According to LDA (VWN), NiSi2 (space group Fm-3m, cubic) (-2.4% [001] uniaxial strain) has a near-Fermi-level density of states (DOS, window half-width ≈ 0.2 eV) of 0.289 states/eV per atom and an average Fermi velocity of 6.595 10⁵ m/s. According to GGA-PBEsol, ordered Ta0.2Nb0.8C (space group C2/m, monoclinic) (-1.5% [010] uniaxial strain) has a near-Fermi-level density of states (DOS, window half-width ≈ 0.2 eV) of 0.345 states/eV per atom, an E_strain of 3.694 meV atom⁻¹ and an applied uniaxial stress (σ > 0 for tension) of -7.316 GPa.